With B2GP-PLYP-D3(BJ)//ωB97X-D3(BJ), we obtain for gas-phase CoOI2 fragmenting into CoI2 and atomic oxygen (remark: not checked against measurements; a ground state's spin is unsure) a BDE at 0 K of 2.13 eV.